Within rev-vdW-DF2, the (101) surface of RhSn2 (I4/mcm) (4.2 Å film) is found to have a work function Φ of 4.71 eV.

Within rev-vdW-DF2, a neutral Pt-on-Te antisite defect (Pt<sub>Te</sub>) (site 3 of 4) in Pt<sub>4</sub>SSe<sub>3</sub>Te<sub>4</sub> (Pm) (24-atom cell, from the pure elements) is found to have a defect formation enthalpy ΔH<sub>f</sub> of 1.29 eV.